{"compound": "the intermediate in the aqueous cleavage of the In-As bond of In(OH)2(H2O)-AsH2 (a cluster model of InAs) by water", "system": "4 further explicit waters, in pure water, hydrolysis; at this point: with the bond whole and no new group other than water on the metal", "method": "B3LYP-D4/C-PCM", "indium–arsenic separation along the bond to the leaving group [Å]": 2.813}
{"compound": "In-As acid-hydrolysis TS2 of the InAs cluster model In(OH)₂(H₂O)-AsH₂ with H₃O⁺ in water", "system": "2 further explicit waters, etchant at 1 mol/L, hydrolysis; at this point: In-As breaks", "method": "B3LYP-D4/C-PCM", "indium–arsenic separation along the bond to the leaving group [Å]": 3.564, "imaginary frequency magnitude [cm⁻¹]": 46}
{"compound": "fourth transition state in the aqueous oxidation of the In-As bond of In(OH)2(H2O)-AsH2 (a cluster model of InAs) by H2O2", "system": "no further explicit waters, etchant at 1 mol/L, multistep oxidation; at this point: In-As breaks", "method": "B3LYP-D4/C-PCM", "indium–arsenic separation along the bond to the leaving group [Å]": 3.193, "imaginary frequency magnitude [cm⁻¹]": 46}
{"compound": "second saddle point along the reaction path for In–As bond rupture by HF in water-solvated In(OH)₂(H₂O)-AsH₂ (cluster model for InAs)", "system": "1 further explicit water, etchant at 1 mol/L, a path on which the metal first binds the new group; at this point: 3 H transfers", "method": "B3LYP-D4/C-PCM", "indium–arsenic separation along the bond to the leaving group [Å]": 2.591, "imaginary frequency magnitude [cm⁻¹]": 1030}